{"formula": "Ti₂Ge", "sg": "No. 139", "xc": "HSE06", "DOS within ~0.2 eV of EF [states/eV per atom]": 0.739}